Computed values

* BaTiO3-based perovskite alloy with 4 Bi on the Ba sublattice and 4 Sc on the Ti sublattice per 8 formula units, a single unstressed quasirandom cell of Cc symmetry, pseudocubic lattice parameters a ≤ b ≤ c: PBEsol (remark: the same calculation in PBEsol on the r2SCAN+rVV10 structure missed its lab check) ε_∞ along a 5.78, ε^∞_bb 5.78, electronic (ion-clamped) permittivity along c 5.37
* perovskite SrZrO3 with 1 In for Zr and 1 F for O in 8 formula units, lowest arrangement found, stress-free, space group P1, pseudocubic axes a ≤ b ≤ c: LDA (remark: the same calculation in PBEsol on the r2SCAN+rVV10 structure missed its lab check) ε_∞ along a 4.54, ε^∞_bb 4.55, electronic (ion-clamped) permittivity along c 4.43
* perovskite SrZrO3 with 1 La for Sr and 1 K for Sr in 8 formula units, lowest arrangement found, stress-free, space group Pm, pseudocubic axes a ≤ b ≤ c: PBEsol (remark: the same calculation in PBEsol on the r2SCAN+rVV10 structure missed its lab check) ε_∞ along a 4.69, ε^∞_bb 4.70, electronic (ion-clamped) permittivity along c 4.72
* perovskite-phase BaZrO3 with 2 neodymium substituted for barium and 1 barium vacancy for every 8 formula units, lowest-energy arrangement found, fully relaxed cell, space group Pmm2, pseudocubic a ≤ b ≤ c: PBEsol (remark: the same calculation in PBEsol on the r2SCAN+rVV10 structure missed its lab check) ε_∞ along a 4.82, ε^∞_bb 4.91, electronic (ion-clamped) permittivity along c 4.90
* rutile TiO2 with 3 B for Ti and 1 interstitial B in 16 formula units, lowest arrangement found, stress-free, space group P1, the ideal rutile cell's axes a ≤ b: LDA (remark: the same calculation in PBEsol on the r2SCAN+rVV10 structure missed its lab check; the rutile cell can't hold a distortion that may lower it) ε_∞ along a 6.20, ε^∞_bb 6.31, electronic (ion-clamped) permittivity along c 6.86
* rutile cell of 16 TiO2 formula units in which 1 Ga and 1 V occupy Ti sites, minimum-energy configuration among those examined, no residual stress, sp. gr. Cm, rutile parent-cell axes (a ≤ b): PBEsol on r²SCAN+rVV10 geometries (remark: this method missed its lab check) ε_∞ along a 7.11, ε^∞_bb 7.11, electronic (ion-clamped) permittivity along c 8.36
* perovskite BaTiO3 with 1 La for Ba and 1 Al for Ti in 8 formula units, one quasi-random cell, stress-free, space group R3m, pseudocubic axes a ≤ b ≤ c: PBEsol (remark: the same calculation in PBEsol on the r2SCAN+rVV10 structure missed its lab check) ε_∞ along a 6.04, ε^∞_bb 6.04, electronic (ion-clamped) permittivity along c 6.04
* anatase TiO2:Zn,Sb (2 Zn and 4 Sb at Ti sites, 12-formula-unit cell), lowest arrangement found, stress-free, space group Cc, the ideal anatase cell's axes a ≤ b: PBEsol (remark: the same calculation in PBEsol on the r2SCAN+rVV10 structure missed its lab check) ε_∞ along a 5.20, ε^∞_bb 5.22, electronic (ion-clamped) permittivity along c 5.12
* perovskite BaZrO3:Mg,Nb (1 Mg_Zr + 2 Nb_Zr per 8 f.u.), stress-free P4/m structure, most stable ordering found, pseudocubic frame with a ≤ b ≤ c: LDA (remark: the same calculation in PBEsol on the r2SCAN+rVV10 structure missed its lab check) ε_∞ along a 4.99, ε^∞_bb 4.99, electronic (ion-clamped) permittivity along c 5.03
* rock-salt-structured SrO with Sr-site Be substitution (2 in 16 f.u.), one quasi-random atomic arrangement, vanishing stress tensor, symmetry P-1, pseudo-cubic axes a, b, c from shortest to longest: PBEsol (remark: the same calculation in PBEsol on the r2SCAN+rVV10 structure missed its lab check) ε_∞ along a 3.70, ε^∞_bb 3.70, electronic (ion-clamped) permittivity along c 3.68
* W-substituted SrZrO3 perovskite (1 W replacing Zr, 1 Sr vacancy, 8-f.u. cell), zero-stress geometry in P1, lowest-energy atomic arrangement found, axes chosen so that a_pc ≤ b_pc ≤ c_pc: PBEsol on r²SCAN+rVV10 geometries (remark: this method missed its lab check) ε_∞ along a 4.77, ε^∞_bb 4.75, electronic (ion-clamped) permittivity along c 4.83
* rutile TiO2 with 4 Ti replaced by V, plus 1 Ti vacancy, per 12 formula units, most stable configuration found, cell and ions fully relaxed, P1 symmetry, ideal rutile axes (a ≤ b): PBEsol (remark: the same calculation in PBEsol on the r2SCAN+rVV10 structure missed its lab check) ε_∞ along a 7.12, ε^∞_bb 7.10, electronic (ion-clamped) permittivity along c 8.22